{"compound": "Zr at the Σ13 (31-40)[0001] symmetric tilt grain boundary in hcp Ru", "system": "substituting for Ru 2.5 Å from the boundary plane, one solute atom per 0.83 nm²", "method": "r²SCAN", "remark": "this method missed its lab check", "energy change on moving the solute from a substitutional site in bulk Ru to the segregation site [eV]": -1.00}